Calculated properties

cubic In₂O₃, S substituting for O, charge +3, spin 1/2, about C1 symmetry, nucleus: In with 6 O at 2.11 to 2.22 Å, 4.84 Å from the atom with the most spin
functional: DD-PBE0 on HSE06 geometries
remark: this charge is never the stable one; the isotropic part lacks core polarization
indium-115 isotropic HFC constant: -69.6 MHz
axial hyperfine parameter b for indium-115 (with A∥ = a + 2b): 2.82 MHz